Computed values

Q: What does EAM (force field) give for Ni<sub>4</sub>Co<sub>8</sub>Pd<sub>3</sub>Pt (P3m1, #156)?
A: The compression modulus is 179 GPa.

Q: What does r²SCAN+rVV10 give for neutral H in an interstitial position in Na<sub>2</sub>NiPbO<sub>4</sub> (P2/m, #10) (32-atom simulation cell)?
A: The total spin magnetic moment of the cell is 8.944 μB and the largest single-site spin moment (m<sub>max</sub>) is 1.683 μB.

Task: estimate the PBEsol result for Nb<sub>2</sub>Ir<sub>6</sub>Al<sub>3</sub>Si (I4mm, #107).
Answer: enthalpy of formation -0.8 eV per atom

Q: What does PBEsol give for a neutral Co vacancy in MnCoGe (P31m, #157) (27-atom simulation cell)?
A: The density of electronic states g(E) within roughly 0.4 eV on either side of the Fermi level is 0.669 states/eV per atom, the spin polarisation in the vicinity of the Fermi level is -17.48 %, the total spin magnetic moment of the cell is 33.05 μB and the largest single-site spin moment (m<sub>max</sub>) is 3.134 μB.